{"compound": "potassium sodium oxide KNaO", "space_group": "P4/nmm", "method": "r2SCAN meta-GGA", "κL,max/κL,min at 300 K (r2SCAN, BTE)": 1.63, "lowest principal lattice thermal conductivity at 300 K from the phonon Boltzmann equation with r2SCAN force constants [W/m-K]": 1.54, "mean relative phonon linewidth at 300 K (BTE, r2SCAN) [%]": 5.7, "lattice thermal conductivity along the most conductive direction at 300 K (BTE, r2SCAN) [W/m-K]": 2.50, "thermal-conductivity-weighted median phonon mean free path at 300 K from r2SCAN BTE calculations [nm]": 1.8, "isotopically pure average lattice thermal conductivity at 300 K (r2SCAN, BTE) [W/m-K]": 2.18}
{"compound": "half-Heusler LiMgSb", "method": "r2SCAN meta-GGA", "κL,max/κL,min at 300 K (r2SCAN, BTE)": 1.00, "lowest principal lattice thermal conductivity at 300 K from the phonon Boltzmann equation with r2SCAN force constants [W/m-K]": 10.75, "mean relative phonon linewidth at 300 K (BTE, r2SCAN) [%]": 1.6, "lattice thermal conductivity along the most conductive direction at 300 K (BTE, r2SCAN) [W/m-K]": 10.75, "thermal-conductivity-weighted median phonon mean free path at 300 K from r2SCAN BTE calculations [nm]": 118.6, "isotopically pure average lattice thermal conductivity at 300 K (r2SCAN, BTE) [W/m-K]": 10.91}